First-principles data

We ran r2SCAN on orthorhombic Y3ZrN4 in Cmmm and found that its volume is 13.8 Å³ per atom.